DFT results

HSE gives BaSrIrNiO6 [F-43m] (remark: without LO-TO splitting) a highest phonon wavenumber at q = 0 (without LO–TO splitting) of 789 cm^-1.